Computed values

CH3OH adsorbed on the MeCp-precovered Rh(211) surface (1.7 MeCp/nm²), 1.78 nm² cell; rev-vdW-DF2 (remark: the layer has a lower arrangement that the search missed); net atoms-in-molecules (AIM) charge of the adsorbate -0.01 e; adsorption-induced work function change -0.14 eV; harmonic ν_max of the adsorbate 3195 cm-1
fluorinated α-Al2O3(1-102), F(terminal) 8.2 nm⁻² and F(bridging) 8.2 nm⁻², surface F atom (bonded to 2 Al; 1.4 Å below the adsorbate-free surface's top heavy atom) beside reacted HfCl4 (split into Cl3Hf (on F) and Cl (on Al)), coverage 0.82 per nm²; r2SCAN ΔSCF on r2SCAN+rVV10 geometries (remark: its lab check passed, but had no case like this; the surface is metastable, as it has a lower form; other products may be lower); F 1s core-level binding energy (CLBE, from the surface's pre-adsorption vacuum level, aligned to one measured peak) 695.32 eV
aqueous conversion of [VO2(C2H5NO2)2(H2O)]⁺ (trigonal bipyramidal, singlet, ligand bound by 2 carboxyl O, protonated at amine N ×2) to [VO2(C2H5NO2)2]⁺ (tetrahedral, singlet, ligand bound by 2 carboxyl O, protonated at amine N ×2), balanced by liquid water; ligand, in any protonation state: glycinate; ωB97M-V/SMD//B3LYP-D4 with no outer waters (remark: not checked against measurements); standard Gibbs energy change (ΔG°, 25 °C) -4.4 kJ/mol
H2O2* → OOH* + H* on Mo(110) precovered with 8.9 Cl/nm², 1.12 nm² cell; rev-vdW-DF2 (remark: this method missed its lab check on clean surfaces' barriers; an adsorbed state may be short-lived; only a state on top of the layer, and a chemisorbed one may have been missed; only an estimate, as no saddle converged; a reactant or product has no intact minimum); activation energy (Ea) relative to the adsorbed reactant state 0.94 eV
aqueous cleavage of the Si-Si bond of Si(OSiH3)(SiH3)(OH)-SiH3 (a cluster model of silicon with oxygen) by F⁻, 3 further explicit waters, etchant at 1 mol/L, associative path; ωB97M-V/SMD//B3LYP-D4 (remark: this method missed its lab check); ΔE‡_elec(gas) contribution to ΔG‡ (25 °C) -107.3 kJ/mol; continuum solvation contribution to the Gibbs energy of activation at 25 °C 80.8 kJ/mol; ZPE part of the Gibbs barrier (25 °C) 9.4 kJ/mol; thermal enthalpy contribution to the Gibbs free energy of activation at 25 °C -2.4 kJ/mol; ΔG‡ − ΔH‡ at 25 °C (entropic term, −TΔS‡) 59.7 kJ/mol
GeTe (space group R3m), polar rhombohedral structure, in shear on (10-11) along [-12-10], other stresses relaxed; r2SCAN; volume strain εV under 5.7% applied shear strain 0.3 %
amorphous indium gallium oxide with an atomic In:Ga ratio of 1:2, O atom (bonded to 1 In and 2 Ga at 1.82 to 2.18 Å), defect-free, quenched sample 8; HSE06 on r2SCAN geometries (remark: such values missed their lab check; a learned potential made the glass); ¹⁷O NMR quadrupolar coupling parameter C_Q 6.29 MHz
hydroxylated β-Ga2O3(010), with 5.8 terminal OH and 5.8 bridging OH per nm², Cl atom (bonded to Ga of the surface; accepting 3 H bonds from O) of reacted HCl (split into Cl (on Ga) and H (on O)), coverage 0.73 per nm²; r2SCAN on r2SCAN+rVV10 geometries (remark: other products may be lower); ground-state q_Bader(Cl) -0.71 e; Bader charge of Cl with the core hole (hole charge included) 0.03 e; adsorbate Bader electron gain in the core-hole state (overstates charge transfer) 0.26
low quartz (SiO2), C substitutional on O adjacent to a F substitutional on O (C_O–F_O), net spin 1 μB at charge +2 and 0 μB at charge +1, in a metastable form at charge +1; DD-r2SCAN (remark: one charge is never the lowest (negative U); a lower electronic state was found; the pair isn't bound at some charges; one vibration describes it poorly; such barriers missed their lab check, and real ones can be far lower); Marcus-theory energy barrier to electron capture, initial charge +2 1.46 eV
2H-WS2, N substitutional on S (N_S), net spin 1 μB at charge 0 and 0 μB at charge -1; r2SCAN (remark: depends on the cell's size; this method missed its lab check); charge-state transition level (0/-1) referenced to the VBM 0.11 eV; charge-state transition level (0/-1) under the CBM 0.98 eV
interstitial hydrogen near the interface between amorphous Al2O3 and bixbyite In2O3(001), 2.3 Å into the bixbyite In2O3 from interface 1, bonded to 1 O at charge +1, bonded to 2 In at charge -1; HSE06 (remark: one site in one model; a metastable level; its depth differs with its charge; this method missed its lab check; includes rebonding); vertical level above valence band of bixbyite In2O3 (charge 0 to -1) 3.34 eV; reorganization energy in the final charge state, q = 0 → -1 1.77 eV; ΔQ = (Σ mi ΔR_i²)^½ between charge states 0 and -1 13.7 amu^½ Å
gaseous Ge(NH2)2, name: diamidogermanium; binary-encounter-Bethe (BEB) theory on G0W0 levels//ωB97X-D3(BJ) (remark: not checked against measurements); total cross section for ionization by electron impact at 10 eV 0.204 Å²; total cross section for ionization by electron impact at 12 eV 1.01 Å²; total cross section for ionization by electron impact at 15 eV 2.30 Å²; total cross section for ionization by electron impact at 20 eV 4.36 Å²; total cross section for ionization by electron impact at 30 eV 7.17 Å²; total cross section for ionization by electron impact at 50 eV 9.26 Å²